The etch step (*N)2(*NH)Ge(NH2) + HF(g) + H2O(g) → (*N)2(*NH)GeF + H2O(g) + NH3(g) (HF replacing NH2, with H2O as the proton's relay; Ge in place of the reacting Si atom) on NH2/NH-terminated β-Si3N4(0001) (6.0 NH2/nm², 6.0 NH/nm²) (1.50 nm² cell) was studied in r2SCAN+rVV10, where its ZPE contribution to E_coads of both molecules before reaction equals 0.17 eV.
Within r2SCAN+rVV10, the etch step (*O)3SiF + HF(g) + NH3(g) → (*O)2SiF2 + *OH + NH3(g) (HF breaking the Si-O back bond, with NH3 as the proton's relay) on amorphous SiO2 with 4.1 OH per nm² (at a site where one Si atom starts bonded to F at 1.59, O at 1.60, O at 1.63, O at 1.63 Å, 1.45 nm² cell) (remark: a proton is already shared or passed in the adsorbed state; one patch of a glass that a learned potential made; one site of one small amorphous model; the reference surface relaxed to a lower form; the surface is metastable, as it has a lower form) is found to have a zero-point correction to the joint adsorption energy of both molecules before they react of 0.21 eV.
Within r2SCAN+rVV10, the etch step *Zr + *OH + HF(g) + NH3(g) → *Zr-F + H2O(g) + NH3(g) (HF turning OH into H2O, with NH3 as the proton's relay) on hydroxylated m-ZrO2(-111) (2.3 terminal OH, 2.3 bridging OH, 2.3 H2O per nm²) (1.33 nm² cell) is found to have a ZPE contribution to E_coads of both molecules before reaction of 0.17 eV and a ΔZPE of reaction (isolated reactants to isolated products) of -0.01 eV.
Within r2SCAN+rVV10, the etch step (*Si)Ge(OH)3 + H2O(g) + H2O(g) → *SiH + Ge(OH)4(g) + H2O(g) (H2O breaking the last Ge-Si back bond, with a second H2O as the proton's relay; once the site has reacted with 2 H2O) on H-covered Si0.5Ge0.5(100) surface (2×1, 1 H on each dimer atom) (at the Ge that starts bonded to O at 1.78, O at 1.79, O at 1.80 and Si at 2.40 Å, whose 2.40 Å bond breaks, 1.22 nm² cell) (remark: one random arrangement of the alloy) is found to have a ZPE contribution to E_coads of both molecules before reaction of 0.20 eV.